At the r2SCAN meta-GGA level, neutral antisite Al on the In sublattice in InAl$_{4}$P$_{5}$ in I$\bar{4}$m2 (50-atom simulation cell) shows a mean radial shift ⟨Δr⟩ of the defect's first neighbours (negative if inward) of -0.145 Å and a displacement d$_{max}$ of the most displaced host atom of 0.145 Å.
At the r2SCAN meta-GGA level, a neutral In vacancy (12-fold site) in Y3AgIn5 in P31m (27-atom cell) shows a mean radial shift ⟨Δr⟩ of the defect's first neighbours (negative if inward) of -0.036 Å and a displacement d$_{max}$ of the most displaced host atom of 0.213 Å.
At the r²SCAN+D4 level, a neutral N-site vacancy (site 1 of 4) in GaAl$_{2}$N$_{3}$ in C2/m (48-atom simulation cell) shows a M$_{tot}$ per cell of 1 μ_B and a largest on-site spin moment of 0.122 μ_B.
At the GGA-PBEsol level, neutral interstitial Te in HfTe in P$\bar{6}$m2 (36-atom simulation cell) shows a density of electronic states g(E) within roughly 0.4 eV on either side of the Fermi level of 0.284 states/eV per atom.
According to GGA-PBEsol, Pd$_{3}$S$_{2}$ in R32 has a heat of formation of -0.3 eV atom⁻¹.
According to r2SCAN meta-GGA, a neutral Hf vacancy in HfTa3Si2 in Fmm2 (36-atom cell) has a density of electronic states g(E) within roughly 0.4 eV on either side of the Fermi level of 0.526 states/eV per atom.
At the MS-B86bl level, neutral antisite Ru on the Nb sublattice in YNb$_{2}$Ru$_{3}$ in P4/mmm (24-atom simulation cell) shows a density of electronic states g(E) within roughly 0.4 eV on either side of the Fermi level of 0.821 states/eV per atom.
According to r²SCAN+D3(BJ), Zr4InSiC2 in P-6m2 has a heat of formation of -0.9 eV atom⁻¹.
According to HSE06 hybrid DFT, a substitutional Cd impurity at the Ag site in K$_{2}$AgSb in Cmcm (on 1 of 8 sublattice sites) has a computed largest gap near E$_{F}$ of 1.296 eV and a computed gap between the highest occupied and lowest unoccupied levels of 0.000 eV.
According to r2SCAN meta-GGA, SrPdO$_{3}$ in Cmcm has a heat of formation of -1.6 eV atom⁻¹.
According to HSE06 hybrid DFT, Pt substituting for Fe in ZrFeCo4 in F-43m (1 in 4) has a density of electronic states g(E) within roughly 0.4 eV on either side of the Fermi level of 0.462 states/eV per atom, a spin polarization ratio near the Fermi energy of -35.29 %, a M$_{tot}$ per cell of 37.88 μ_B and a largest on-site spin moment of 3.470 μ_B.
According to r²SCAN+SOC, neutral antisite Cu on the Pd sublattice in CaLaPdCu in F$\bar{4}$3m (32-atom simulation cell) has a density of electronic states g(E) within roughly 0.4 eV on either side of the Fermi level of 0.618 states/eV per atom.